Computed values

r2SCAN+rVV10 predicts that C3H4N4Na2O7 (space group C2/c) has a H 1s electron count per atom (filled states) of 0.4 and a centroid of the occupied H 1s PDOS (E_VBM = 0) of -7.15 eV. r²SCAN predicts that RbGdO₂ (space group R-3m, #166) has a splitting between the top valence band and the next same-spin band of 0.00 eV. r²SCAN predicts that In(SeO4)F (space group C2/m) has a first-neighbor distance r(Se–O) of 1.63 Å and a first-neighbor distance r(In–F) of 2.10 Å. HSE06 predicts that HfZrTiNi3PdAs4 (space group Pm) has a theoretical SOC-corrected band gap of 0.00 eV. r²SCAN predicts that SrLaPd₄Si₄ (space group P4/mmm, #123) has a modulus of elasticity in shear of 53.4 GPa, a Young modulus of 138 GPa, a Poisson ratio of 0.30, a density of 6.90 g/cm³, an inverse volume compressibility of 114 GPa and an AU of 0.22. r²SCAN predicts that Tl2CaPbO6 (space group R3) has an electron DOS effective mass of 0.20 m₀, an effective density of states for electrons at T = 300 K of 2.2e+18 cm⁻³, an energy separation to the next conduction band of 3.53 eV, an effective mass of holes of 6.7 m₀, a hole density-of-states effective mass of 13 m₀ and a valence band effective density of states Nv at 300 K of 1.1e+21 cm⁻³. r²SCAN gives CuAl (space group C2/m, #12) an elastic constant C11 of 188 GPa, an elastic constant C12 of 118 GPa, an elastic constant C13 of 80.1 GPa, an elastic constant C22 of 202 GPa, an elastic constant C23 of 75.2 GPa and an elastic constant C33 of 244 GPa. r²SCAN predicts that La₂IrAuGa (space group P2₁/m, #11) has a ρ × λ (worst axis) of 24.6 ×10⁻¹⁶ Ω m². r2SCAN+rVV10 predicts that Bi₃Te₂Se₂ (space group C2/m, #12) has a Bi 6s electron count per atom (filled states) of 2.0, a normalized first moment of the occupied Bi 6s projected density of states about EF of -11.52 eV, a Bi 6p electron count per atom (filled states) of 2.5, a Te 5s electron count per atom (filled states) of 1.9, a normalized first moment of the occupied Te 5s projected density of states about EF of -11.60 eV and a Te 5p electron count per atom (filled states) of 4.4. r²SCAN gives Mn2CoPd (space group P4/mmm) a net magnetization of 2.31 μB/atom. HSE06 predicts that AgPdF₄ (space group P2₁/c, #14) has a theoretical minimum vertical gap between the valence and conduction bands of 1.29 eV. r²SCAN predicts that SrMgCu₂ (space group Pmmn, #59) has an optical dielectric constant (real part, 633 nm) of -12 and an ε2 at 633 nm of 8.0. r²SCAN predicts that La₂YSi₂ (space group P4/mbm, #127) has a net magnetization of 0.12 μB/atom. r²SCAN predicts that CuAg₃ (space group P4/nmm, #129) has a modulus of elasticity in shear of 30.6 GPa, a Young modulus of 84.2 GPa, a Poisson ratio of 0.38, a density of 10.2 g/cm³, an inverse volume compressibility of 113 GPa and an AU of 1.7. r²SCAN predicts that Na₂BaTa₂O₇ (space group I4/mmm, #139) has a splitting of the top two valence bands of 0.00 eV. r²SCAN predicts that Rh₃Bi (space group Pm-3m, #221) has a lightness (L*) of 88, a CIELAB red-green coordinate a* of -5, a colour coordinate b* of 1 and a CIELAB chroma of 5. r²SCAN predicts that CaNi₂B (space group P6₂22, #180) has a Ca 3d partial density of states at the Fermi level per eV per Ca atom of 0.20, a Ni 3d partial density of states at the Fermi level per eV per Ni atom of 0.53 and a B 2p partial density of states at the Fermi level per eV per B atom of 0.43. r²SCAN predicts that Ba₄Ir₃TaO₁₂ (space group R-3m, #166) has an average Bader volume per Ba atom of 21.8 Å³, an average Bader volume per Ir atom of 11.9 Å³, an average Bader volume per Ta atom of 9.0 Å³ and an average Bader volume per O atom of 12.1 Å³. r2SCAN shifted to the HSE06 gap gives KLi₂Pu₂O₇ (space group C2/m, #12) an index of refraction at 589 nm approximately perpendicular to the bc-plane of 2.29, a refractive index n along [010] at λ = 589 nm of 2.43 and a refractive index at 4° from [001] at a wavelength of 589 nm of 2.91. r²SCAN predicts that Sr₂ScPd₇P₃ (space group I-4m2, #119) has a volume of 17.9 Å^3/atom. r2SCAN+rVV10 gives C₁₁H₁₃NO₃ (space group P-1, #2) a C 2p electron count per atom (filled states) of 2.7, a centroid of the occupied C 2p PDOS (E_VBM = 0) of -4.90 eV, a H 1s electron count per atom (filled states) of 0.6, a centroid of the occupied H 1s PDOS (E_VBM = 0) of -5.50 eV, an O 2p electron count per atom (filled states) of 4.6 and a centroid of the occupied O 2p PDOS (E_VBM = 0) of -4.16 eV. r²SCAN gives Zr₄Rh₂N (space group Fd-3m, #227) an ε2^inter(0.5 eV) of 62, an ε2^inter(0.75 eV) of 59, an ε2^inter(1 eV) of 45, an ε2^inter(1.25 eV) of 27, an ε2^inter(1.5 eV) of 22 and an ε2^inter(2 eV) of 17. r2SCAN+U shifted to the HSE06 gap predicts that FeV₂O₆ (space group C2/m, #12) has a theoretical E_onset − Eg of 0.19 eV, an optical absorption edge at 10 μm⁻¹ (direct transitions only) of 3.44 eV, a direct absorption coefficient at 589 nm of 0.73 per μm and a theoretical maximum power conversion efficiency of a 0.5 μm thick solar cell from direct absorption of 16.8 %. r²SCAN gives Li4HP5O15 (space group P-1) a me* at 9° from c of 0.50 m₀, an effective electron mass at 8° to the [110] direction of 0.56 m₀ and an effective electron mass at 9° to the [1−10] direction of 0.72 m₀. r2SCAN+rVV10 gives BaSiAs2 (space group I-42d) a splitting of the top two valence bands of 1.17 eV. r²SCAN predicts that Ni₂FeGe (space group P4/mmm, #123) has a theoretical energy band gap of 0.00 eV. r²SCAN gives NbVCo₂ (space group P4/mmm, #123) a volume of 13.3 Å^3/atom. r2SCAN+U gives ZnNiSnO(PO₄)₂ (space group Pnma, #62) a valence band effective density of states Nv at 300 K of 2.4e+20 cm⁻³, a splitting between the top valence band and the next same-spin band of 0.00 eV and an energy spacing ΔE between the α- and β-spin valence-band tops of 0.56 eV. r2SCAN+rVV10 predicts that UH₂I₂Cl₂ (space group C2/m, #12) has a magnitude of the I quadrupole coupling constant of 357 MHz, an I NQR frequency ν_NQR (highest line) of 107 MHz, a principal component of the electric field gradient at the chlorine site of 2.21 ×10²¹ V/m², an electric field gradient asymmetry η at the chlorine nucleus of 0.02, a magnitude of the Cl quadrupole coupling constant of 4.37 MHz and a Cl NQR frequency ν_NQR (highest line) of 2.18 MHz. r2SCAN+rVV10 shifted to the HSE06 gap predicts that Cs₂HgZn₂Se₄ (space group C2/m, #12) has a theoretical E_onset − Eg of 0.81 eV, an optical absorption edge at 10 μm⁻¹ (direct transitions only) of 3.32 eV, a direct absorption coefficient at 589 nm of 0.25 per μm and a theoretical maximum power conversion efficiency of a 0.5 μm thick solar cell from direct absorption of 10.8 %. r²SCAN gives TaMnIrGa (space group F-43m) an electron DOS effective mass of 0.73 m₀, an effective density of states for electrons at T = 300 K of 1.6e+19 cm⁻³, an energy separation to the next conduction band of 0.35 eV, an effective mass of holes of 0.46 m₀, a hole density-of-states effective mass of 0.87 m₀ and a valence band effective density of states Nv at 300 K of 2.1e+19 cm⁻³. r2SCAN + spin-orbit coupling gives AcRhH₆ (space group R-3m, #166) a spin-splitting energy ΔE (VB) of 0.00 meV, a spin-splitting coefficient αVB of 0.00 eV Å, a conduction-electron spin splitting of 0.00 meV and a spin-splitting coefficient αCB of 0.00 eV Å.